When MgCdZnO3 (#10) is calculated with HSE06, the calculated widest gap near the Fermi level is 2.087 eV and the calculated gap between filled and empty levels is 2.087 eV.
We ran HISS on a neutral Bi-on-Te antisite (3-fold site) in a sheet of Bi2Sb2Se3Te3 (20-atom cell) (remark: doubtful: the cells may differ in a second way, such as a distortion that only some of them made, so their differences needn't come from the stated change) and found that its calculated widest gap near the Fermi level is 0.501 eV and its calculated gap between filled and empty levels is 0.352 eV.
We ran mBJ on Se substituting for Mg in MgSiO3 post-perovskite (Cmcm) (25% Se) and found that its calculated widest gap near the Fermi level is 4.809 eV and its calculated gap between filled and empty levels is 4.809 eV. In the lab, undoped MgSiO3 (enstatite, Pbca) shows a band gap of 8.8 eV (300 K, normal-incidence specular reflectance).
We ran RS-DDH on a neutral Cs vacancy (site 1 of 2) in Cs2AcLaS4 (P2/m) (32-atom cell) and found that its calculated widest gap near the Fermi level is 3.162 eV, its net spin moment of the cell is 1 μB and its largest spin moment on one atom is 0.132 μB.
We ran mTASK on substitutional Ti on the Si site in thortveitite-type indium disilicate (1 in 6) and found that its calculated widest gap near the Fermi level is 5.024 eV and its calculated gap between filled and empty levels is 5.024 eV.
When substitutional Cd on the Cu site in CuAl2Se3I (#8) (16.7% Cd) is calculated with HSE06, the calculated widest gap near the Fermi level is 2.188 eV and the calculated gap between filled and empty levels is 0.000 eV.
When substitutional Cd on the Ga site (site 2 of 2) in ordered In0.4Ga0.6P (#5) (11.1% Cd) is calculated with PBEsol, the calculated widest gap near the Fermi level is 1.088 eV and the calculated gap between filled and empty levels is 0.000 eV. Experiment gives In0.4Ga0.6P (alloy, F-43m) an optical gap of 1.85 eV (continuous film 3-3.5 nm thick on GaP(111), made by In ion implantation and annealing, optical absorption edge extrapolation).
We ran mTASK on a neutral Se vacancy in Pb4S2SeTe (Pm) (32-atom cell) and found that its calculated widest gap near the Fermi level is 0.787 eV and its calculated gap between filled and empty levels is 0.787 eV.